| crystal | symmetry | case | method | calculated band gap [eV] |
|---|---|---|---|---|
| PdAgZnAl | P4_2/mmc | - | BEEF-vdW | 0.00 |
| LaNiO6Br | P312 | spin spiral with a rotation angle of 120° | hybrid DFT (HSE06) | 2.04 |